Computed values

trigonal SrBaS2O8 (#164), vanadium on the S site, 1 in 6 by PBEsol => net spin magnetisation per cell 0.989 μB, maximum local spin moment 0.195 μB